| Formula | Space group | System | Method | Remark | Result | lab value |
|---|---|---|---|---|---|---|
| MgFeF4 | Cmmm | (010) surface, 13.7 Å film | DFT (PBEsol) | - | specific surface energy 0.58 J/m² | - |
| A-type Y2O3 | - | - | DFT (r2SCAN) | - | unit-cell edge length a 3.656 Å; lattice constant c 5.846 Å; ρ 5.542 g/cc; average nearest-neighbor distance 2.270 Å; average nearest-neighbor distance around Y (CN = 7) 2.373 Å | Y2O3 (cubic, Ia-3): density 5 g/cm³ |
| tetragonal WO3 | P4/ncc, no. 130 | point defect Mo_W, substituted fraction x = 1/8 | DFT (r2SCAN) | doubtful: it includes the strain energy of another functional's geometry | ΔE_sub 0.44 eV | - |
| NiFe (110) surface | P4/nmm, no. 129 | t_film = 5.3 Å | DFT (PBE) | doubtful | spin polarization P close to the Fermi level -65.94 % | - |